First-principles data

At the optB88-vdW level, the (110) facet of vanadium tungsten silicide (VW$_{2}$Si$_{6}$) (I4/mmm) (t$_{film}$ = 6.7 Å) shows a near-Fermi-level density of states (DOS, window half-width ≈ 0.2 eV) of 0.777 states/eV per atom. At the PBEsol level, a neutral vanadium monovacancy in V$_{4}$PS$_{8}$ (F$\bar{4}$3m) (26 atoms per supercell) shows a near-Fermi-level density of states (DOS, window half-width ≈ 0.4 eV) of 0.547 states/eV per atom, a spin polarization near E$_{F}$ of -9.46 %, a total spin magnetic moment of the cell of 2.852 μB and a highest spin moment of any atom of 0.544 μB.